DFT results

Calculations on a surface N atom (bonded to 2 H and Si; accepting an H bond from N, donating an H bond to N; 1.0 Å below the surface's top heavy atom; one of 5 alike) of a-Si₃N₄ with 4.3 NH₂/nm² and 4.3 NH/nm² with r2SCAN ΔSCF on r2SCAN+rVV10 geometries (remark: its lab check passed, but had no case like this; one small patch, and a learned potential made the glass; the surface is metastable, as it has a lower form) yield a core-level N 1s binding energy (from the vacuum level, calibrated to one measured line) of 402.50 eV, a core-level N 1s binding-energy shift (relative to the substrate's own line) of 1.48 eV, an initial-state part of the N 1s shift (relative to the substrate's own line) of 0.61 eV and a final-state (screening) part of the N 1s shift (relative to the substrate's own line) of 0.87 eV. With PBEsol ΔSCF on r2SCAN+rVV10 geometries, we obtain for an N atom (in C4H14N3Zr; bonded to 2 C and Zr; one of 2 alike) of the adsorbed product of the step O-Zr(NMe2)3* + NH3 → O-Zr(NH2)(NMe2)2* + HNMe2 (earlier: Zr(NMe2)4 binds at O-H and loses NMe2 as HNMe2) on silanol-terminated SiO₂ (α-cristobalite, (101) face) with 4.9 single ≡Si–OH sites per nm² (adsorbed at a surface density of 0.61 × 10¹⁴ per cm²) (remark: its lab check passed, but had no case like this; the product may have lower forms) a core-level N 1s binding energy (from the vacuum level of the adsorbate-free surface, calibrated to one measured line) of 403.20 eV.